DFT results

rhombohedral Bi2CaSe4 (No. 166) / HSE06 / calculated lowest direct bandgap: 1.31 eV / calculated energy gap including spin-orbit interaction: 0.56 eV / calculated lowest direct energy gap with spin–orbit effects: 0.56 eV